Calculated properties

formula  space group  method  result
TaVO$_{5}$  #14  DFT-r2SCAN  mean Ta Bader volume 9.1 Å3; mean V Bader volume 7.8 Å3; mean O Bader volume 17.2 Å3
Mg$_{2}$NH  #141  DFT-r2SCAN  mean Mg Bader volume 5.3 Å3; mean N Bader volume 20.2 Å3; mean H Bader volume 12.0 Å3
ordered Ba$_{0.5}$Sr$_{0.5}$AuP  #164  DFT-r2SCAN  mean Ba Bader volume 25.7 Å3; mean Sr Bader volume 18.3 Å3; mean Au Bader volume 26.3 Å3; mean P Bader volume 25.0 Å3
AcHAt$_{2}$  #160  r2SCAN+rVV10  mean Ac Bader volume 25.2 Å3; mean H Bader volume 10.5 Å3; mean At Bader volume 50.5 Å3
CoNi$_{12}$Ge$_{3}$  #123  DFT-r2SCAN  mean Co Bader volume 10.3 Å3; mean Ni Bader volume 10.6 Å3; mean Ge Bader volume 12.3 Å3
C$_{24}$H$_{20}$O$_{4}$PRe  #82  r2SCAN+rVV10  mean Re Bader volume 12.5 Å3; mean H Bader volume 6.4 Å3; mean C Bader volume 11.7 Å3; mean P Bader volume 6.3 Å3; mean O Bader volume 19.4 Å3
BaNiIrAs2  I-4m2  DFT-r2SCAN  mean Ba Bader volume 26.1 Å3; mean Ni Bader volume 12.8 Å3; mean Ir Bader volume 21.2 Å3; mean As Bader volume 22.0 Å3
Y$_{2}$Mg  #123  DFT-r2SCAN  mean Y Bader volume 27.9 Å3; mean Mg Bader volume 31.8 Å3
Sc$_{8}$Ni$_{2}$Rh  #12  DFT-r2SCAN  mean Sc Bader volume 13.8 Å3; mean Ni Bader volume 33.0 Å3; mean Rh Bader volume 40.4 Å3
KBe$_{4}$P$_{3}$  #123  DFT-r2SCAN  mean K Bader volume 20.2 Å3; mean Be Bader volume 2.2 Å3; mean P Bader volume 32.2 Å3
SrCuAl$_{2}$Si  #107  DFT-r2SCAN  mean Sr Bader volume 17.8 Å3; mean Cu Bader volume 24.3 Å3; mean Al Bader volume 11.6 Å3; mean Si Bader volume 29.8 Å3
ordered V$_{2}$W$_{0.5}$Mo$_{0.5}$  #216  DFT-r2SCAN  mean V Bader volume 11.6 Å3; mean W Bader volume 20.4 Å3; mean Mo Bader volume 17.7 Å3
LaGaTiO$_{5}$  #15  DFT-r2SCAN  mean La Bader volume 18.4 Å3; mean Ga Bader volume 8.7 Å3; mean Ti Bader volume 6.8 Å3; mean O Bader volume 13.6 Å3
Ca$_{2}$LaRu  #63  r2SCAN+rVV10  mean Ca Bader volume 20.3 Å3; mean La Bader volume 39.6 Å3; mean Ru Bader volume 43.1 Å3
La$_{2}$Cu$_{4}$Al$_{3}$Sn  #115  DFT-r2SCAN  mean La Bader volume 22.4 Å3; mean Cu Bader volume 21.1 Å3; mean Al Bader volume 13.2 Å3; mean Sn Bader volume 24.5 Å3
LiSrAl$_{3}$N$_{4}$  #2  DFT-r2SCAN  mean Li Bader volume 3.0 Å3; mean Sr Bader volume 15.7 Å3; mean Al Bader volume 3.9 Å3; mean N Bader volume 18.2 Å3
cubic Laves phase UOs$_{2}$  -  DFT-r2SCAN  mean U Bader volume 18.2 Å3; mean Os Bader volume 17.5 Å3
Rb$_{2}$TlCrBr$_{6}$  #14  r2SCAN+U+rVV10  mean Rb Bader volume 29.2 Å3; mean Tl Bader volume 30.0 Å3; mean Cr Bader volume 10.3 Å3; mean Br Bader volume 38.7 Å3
LaZn$_{2}$Ga$_{2}$  #129  DFT-r2SCAN  mean La Bader volume 22.9 Å3; mean Zn Bader volume 17.3 Å3; mean Ga Bader volume 19.9 Å3
ordered YIr$_{2}$Ge$_{1.5}$Si$_{0.5}$  #115  DFT-r2SCAN  mean Y Bader volume 14.9 Å3; mean Ir Bader volume 22.7 Å3; mean Ge Bader volume 14.2 Å3; mean Si Bader volume 11.5 Å3
Ag(BF$_{4}$)$_{2}$  #12  r2SCAN+rVV10  mean Ag Bader volume 15.3 Å3; mean B Bader volume 1.0 Å3; mean F Bader volume 13.4 Å3
Cu$_{10}$In$_{7}$  #12  DFT-r2SCAN  mean Cu Bader volume 13.8 Å3; mean In Bader volume 19.4 Å3
BaAg$_{2}$AlTe$_{4}$  #121  r2SCAN+rVV10  mean Ag Bader volume 24.8 Å3; mean Ba Bader volume 27.9 Å3; mean Al Bader volume 7.9 Å3; mean Te Bader volume 41.0 Å3
La4Se3S  Cmmm  r2SCAN+rVV10  mean La Bader volume 23.3 Å3; mean Se Bader volume 32.5 Å3; mean S Bader volume 28.4 Å3
Pt$_{2}$AuZn$_{5}$  #139  DFT-r2SCAN  mean Pt Bader volume 19.4 Å3; mean Au Bader volume 20.4 Å3; mean Zn Bader volume 11.6 Å3
Cs$_{3}$Nb$_{2}$S$_{11}$  #14  r2SCAN+rVV10  mean Cs Bader volume 37.9 Å3; mean Nb Bader volume 12.2 Å3; mean S Bader volume 29.3 Å3
BaPt$_{3}$GeP  #63  DFT-r2SCAN  mean Ba Bader volume 26.2 Å3; mean Pt Bader volume 25.2 Å3; mean Ge Bader volume 16.3 Å3; mean P Bader volume 13.9 Å3
fresnoite-type (NH$_{4}$)$_{2}$V$_{3}$O$_{8}$  -  r2SCAN+U+rVV10  mean N Bader volume 15.0 Å3; mean H Bader volume 2.6 Å3; mean V Bader volume 7.9 Å3; mean O Bader volume 17.4 Å3
KCaMnBr5  C2/c  r2SCAN+U+rVV10  mean K Bader volume 23.4 Å3; mean Ca Bader volume 13.8 Å3; mean Mn Bader volume 15.2 Å3; mean Br Bader volume 43.2 Å3
CoPd$_{2}$Pt$_{6}$  #187  DFT-r2SCAN  mean Co Bader volume 10.4 Å3; mean Pd Bader volume 14.2 Å3; mean Pt Bader volume 16.0 Å3
CsPdHBr6  P-1  r2SCAN+rVV10  mean Cs Bader volume 38.1 Å3; mean Pd Bader volume 14.3 Å3; mean H Bader volume 3.4 Å3; mean Br Bader volume 34.4 Å3
alluaudite-type Na$_{3}$In$_{2}$(PO$_{4}$)$_{3}$  -  DFT-r2SCAN  mean Na Bader volume 8.8 Å3; mean In Bader volume 11.5 Å3; mean P Bader volume 2.8 Å3; mean O Bader volume 15.2 Å3